DFT results

Task: estimate the r2SCAN+rVV10 result for tetragonal Rb1 Si4 Ta16 Te16 in P4/m, No. 83.
Answer: calculated band gap 0.00 eV

Task: estimate the r2SCAN meta-GGA result for CuGeAsS in Pca21.
Answer: net magnetic moment μ 0.00 Bohr magnetons per atom

Task: estimate the r2SCAN+U ΔSCF, scaled to measurement result for rhombohedral tricalcium diborate (Ca3(BO3)2) in R-3c, No. 167.
Answer: predicted lowest Ce³⁺ 4f → 5d excitation energy 3.46 eV

Q: What does r2SCAN+rVV10 give for Li2Ca3Mg2Al2N6 in P21/c?
A: The density is 2.98 g/cm3, the energy above the lowest-energy combination of other phases is -3 meV atom⁻¹ and the cohesive energy (E_coh) is 4.51 eV per atom.

Q: What does r2SCAN+rVV10 give for orthorhombic Ir2 Se3 Te3 in Pmn21, No. 31?
A: The density is 9.03 g/cm3, the energy above the lowest-energy combination of other phases is -6 meV atom⁻¹ and the cohesive energy (E_coh) is 4.14 eV per atom.

Task: estimate the HSE06 hybrid DFT result for Cu2BeSiSe2S2 in C2.
Answer: V/N 18.3 Å^3/atom

Q: What does r2SCAN meta-GGA give for rhombohedral Al6 Be2 Cs1 O18 Sc1 V2 in R-3m, No. 166?
A: The heat of formation is -3.08 eV per atom.

Task: estimate the r2SCAN meta-GGA result for hexagonal Al7 N12 Sc18 in P-62m, No. 189.
Answer: density 3.64 g/cm3, cohesive energy (E_coh) 5.72 eV per atom and density of states at the Fermi level 0.283 per eV per atom

Q: What does DFT-LDA give for tetragonal Ru2 Si2 Sm1 in I4/mmm, No. 139?
A: The V/N is 16.3 Å^3/atom.

Task: estimate the r2SCAN meta-GGA result for ScTa28Sb4Se4 in P-42m.
Answer: V/N 19.8 Å^3/atom

Q: What does r2SCAN meta-GGA give for monoclinic Ag1 Cu1 Na2 Pt2 in C2/m, No. 12?
A: The V/N is 17.6 Å^3/atom.

Q: What does r2SCAN meta-GGA give for MnCoAl2 in I4/mmm (remark: the magnetic order is undecided)?
A: The net magnetic moment μ is 0.00 Bohr magnetons per atom.

Task: estimate the r2SCAN meta-GGA result for Hf3Ti9Sn3C8As3 in Pm.
Answer: net magnetic moment μ 0.00 Bohr magnetons per atom

Q: What does r2SCAN+rVV10 give for monoclinic Na1 Se2 Si1(111) surface in P2/m, No. 10?
A: The surface energy σ is 0.32 J m⁻².

Task: estimate the r2SCAN meta-GGA result for cubic B1 In1 La3(210) surface in Pm-3m, No. 221 (remark: perhaps lowered by a distortion).
Answer: surface energy σ 0.88 J m⁻²

Task: estimate the r2SCAN meta-GGA result for gamma-Ca2SiO4 in Pnma.
Answer: density 2.98 g/cm3 and cohesive energy (E_coh) 6.21 eV per atom
In the lab, Ca2SiO4 (Pnma) shows a density of 2.97 g/cm³ (γ (olivine structure), 293 K).

Q: What does r2SCAN+rVV10 give for NaLi2Co4Ga5 in P4/nmm?
A: The V/N is 15.4 Å^3/atom.

Q: What does r2SCAN, against HSE06's band edges give for As on Se's site in CuZn3AlSe2S3 in C222 (remark: with a trapped carrier that spread in a larger cell)?
A: The acceptor ionization energy ΔEA from the valence band edge is 0.26 eV and the distance of the deepest charge transition level from the closer band edge is 0.26 eV.

Q: What does r2SCANh give for triclinic Al3 Ni1 O16 V4 in P-1, No. 2?
A: The calculated band gap is 1.82 eV.

Q: What does r2SCAN meta-GGA give for the neutral Vac(La) defect in trigonal Ag4 As6 La3 Mg2 in P31m, No. 157?
A: The total magnetic moment change ΔM upon vacancy formation is 0.00 μB.

Task: estimate the r2SCAN meta-GGA result for cubic Ti1 W2 in Fd-3m, No. 227.
Answer: calculated band gap 0.00 eV

Task: estimate the r2SCAN meta-GGA result for Ba5Cr2O7 in Immm.
Answer: largest local moment 2.79 μB, magnetization 0.00 T and energy by which FM order is favored over the best competing order -158 meV per magnetic atom

Q: What does r2SCAN meta-GGA give for cubic Hf1 Ru2 Zr1(331) surface in Fm-3m, No. 225?
A: The surface energy σ is 2.57 J m⁻².

Q: What does r2SCAN meta-GGA give for Sr3MgHfSi3O12 in Ia-3?
A: The net magnetic moment μ is 0.00 Bohr magnetons per atom.

Q: What does G0W0 with spin-orbit coupling give for monoclinic F3 Ga6 I1 O13 Sn1 in Cm, No. 8?
A: The calculated band gap is 2.37 eV.

Task: estimate the HSE06+D3 result for GaSiAsS in R3m.
Answer: calculated band gap 1.43 eV

Q: What does r2SCAN meta-GGA give for Fe8AuB8 in Pmmn?
A: The V/N is 8.6 Å^3/atom.

Q: What does r2SCAN, Reuss's bound at 300 K give for Zr36Ni11BiN12 in Pmm2?
A: The bulk modulus in the Reuss approximation at T = 300 K from the r2SCAN meta-GGA is 155.6 GPa.

Q: What does a fit to the RPA's screening (on r2SCAN's bands) give for rhombohedral Ga1 Ge1 Ir1 Pt1 Ta2 in R3m, No. 160?
A: The inverse screening length is 1.42 Å⁻¹.

Task: estimate the r2SCAN meta-GGA result for triclinic Fe1 H14 Si15 in P1, No. 1.
Answer: density 1.85 g/cm3, energy above the lowest-energy combination of other phases 89 meV atom⁻¹ and cohesive energy (E_coh) 3.52 eV per atom

Task: estimate the DFT (PBEsol) result for YAu3Zn2 in P-3m1.
Answer: V/N 18.0 Å^3/atom

Task: estimate the HSE06 hybrid DFT result for LaLuO3 in Pnma.
Answer: calculated direct band gap 6.36 eV, density 8.19 g/cm3 and energy above the lowest-energy combination of other phases 9 meV atom⁻¹
Experiment gives it an optical gap of 5.6 eV (perovskite).